DFT results

Q: What does r2SCAN ΔSCF give for an In atom (neighbours O at 2.08, 2.12, 2.15, 2.22 and 2.31 Å; H at 1.91 Å; nearest metal Zn at 3.12 Å; 1.91 Å from the defect) at an O vacancy holding two H (charge +2; as one H on metal and a hydroxyl; the missing O was bonded to 4 In; nearest metals In at 2.3 Å, In at 2.3 Å, In at 2.3 Å, In at 2.6 Å and Ga at 3.6 Å) in low-density amorphous structure of InGaZnO4 at 5.53 grams per cubic centimetre (remark: not checked against measurements; a learned potential made the glass; without the cell's charged background, about 0.2 eV higher per unit of positive charge)?
A: The EB(In 3d) − ⟨EB(In 3d, defect-free film)⟩ is 0.23 eV.